Computed values

When adsorbed Ru(CH<sub>3</sub>C(CH)CHC(CH<sub>2</sub>)CH<sub>3</sub>) on Ru(0001) is calculated with rev-vdW-DF2, the shortest adsorbate-surface Ru-Ru bond length is 2.30 Å, the shortest adsorbate-to-substrate C–Ru bond distance is 2.05 Å, the carbon–hydrogen bond length in the adsorbate is 1.15 Å, the length of the longest C-C bond within the adsorbed species is 1.51 Å and the longest Ru–C bond in the adsorbed species is 2.44 Å.